First-principles data

| compound | symmetry | system | theory | work function φ [eV] |
|---|---|---|---|---|
| NiAuGa4 | P4/mmm | (102) surface, no spin | r2SCAN | 4.36 |
| Sc3In2Se6(001) | #12 | - | r²SCAN+rVV10 | 4.31 |